Crystal & Space group & Method & Magnetic moment [μ_B/atom] \\
\hline
Th$_{2}$Ac$_{2}$O$_{7}$ & Fd$\bar{3}$m, #227 & r2SCAN+rVV10 & 0.00 \\